First-principles data

Task: estimate the DD-r2SCAN result for a Hf_Al center in AlN (μ_tot(q = 0) = 1 μB, μ_tot(q = -1) = 2 μB) (remark: the spin is unsure; such values missed their lab check).
Answer: vertical defect-to-conduction-band transition energy, initial charge -1 1.67 eV and vertical photoluminescence energy for hole capture at charge -1 4.98 eV

Q: What does DD-r2SCAN give for Ta_Hf-Ba_Hf in m-HfO2 (μ_tot(q = +1) = 0 μB, μ_tot(q = 0) = 1 μB) (remark: one charge is never the lowest (negative U); the host also self-traps holes; such values missed their lab check)?
A: The E_opt (vertical), hole photoionization to the valence band from charge +1 is 5.93 eV.

Q: What does DD-r2SCAN give for Fe on Zr's site in monoclinic ZrO2 (P21/c) (net spin 5 μB at charge +1 and 4 μB at charge 0) (remark: the spin is unsure; a lower electronic state was found; the host also self-traps holes; such values missed their lab check)?
A: The E_opt (vertical), hole photoionization to the valence band from charge +1 is 2.54 eV.

Task: estimate the HSE result for a N_O center in bixbyite In2O3 (#206) (μ_tot(q = 0) = 1 μB, μ_tot(q = -1) = 0 μB) (remark: such energies were too low in their lab check).
Answer: vertical defect-to-conduction-band transition energy, initial charge -1 1.60 eV

Q: What does HSE give for Be on Ga's site next to a vacancy of As in zinc-blende GaAs (F-43m) (net spin 1 μB at charge -1 and 0 μB at charge -2) (remark: one charge is never the lowest (negative U); the pair isn't bound at some charges; such energies were too low in their lab check)?
A: The vertical defect-to-conduction-band transition energy, initial charge -2 is 0.64 eV and the vertical photoluminescence energy for hole capture at charge -2 is 0.71 eV.

Task: estimate the HSE result for a N_i center in HfZrO4 (#7) (net magnetization 1 μB (q = +4), 0 μB (q = +3), metastable geometry for q = +4) (remark: one charge is never the lowest (negative U); the host also self-traps holes; such energies were too low in their lab check).
Answer: E_opt (vertical), hole photoionization to the valence band from charge +4 1.43 eV

Task: estimate the r²SCAN result for a Na_Ga center in beta-Ga2O3 (at the Ga site with 6 O neighbors (average distance 2.00 Å), spin moment 2 μB in the +2 charge state and 1 μB in the +1 charge state) (remark: one charge would lose its carrier to a band; the host also self-traps holes; such energies were too low in their lab check).
Answer: E_opt (vertical), hole photoionization to the valence band from charge +2 0.59 eV